DFT results

| formula | symmetry | case | theory | number of In lattice sites left unoccupied | number of P lattice sites left unoccupied | final N_int + N_off-site + N_antisite | number of atoms that replaced another atom of the same element | final displacement of the primary knock-on atom [Å] |
|---|---|---|---|---|---|---|---|---|
| InP | F-43m | recoiling P atom, bonded to 4 In, 144-atom cell at 0 K, kicked along [-0.08 -1 -0.75], 33° from pointing at a bonded neighbour, on a line that passes 0.7 Å from the P atom 4.1 Å ahead, one trajectory after a recoil of 17.2 eV | r2SCAN molecular dynamics | 0.00 | 1 | 3 | 0.00 | 5.3 |